{"formula": "intermediate in the gas-phase ligand-exchange reaction ZrCl4 + Al(N(CH3)2)3 → Zr(N(CH3)2)Cl3 + Al(N(CH3)2)2Cl", "case": "singlet, with both the old and the new bonds", "xc": "ωB97X-D3(BJ)", "r_Zr–Cl (bond cleaved in the reaction) [angstrom]": 2.70, "MBO of the Zr–Cl bond that breaks in the reaction": 0.43, "r_Al–N (bond cleaved in the reaction) [angstrom]": 1.89, "MBO of the Al–N bond that breaks in the reaction": 0.69, "Zr-N bond distance (bond that forms during the reaction) [angstrom]": 2.37, "zirconium-nitrogen bond order from Mayer analysis for the bond that the reaction forms": 0.47}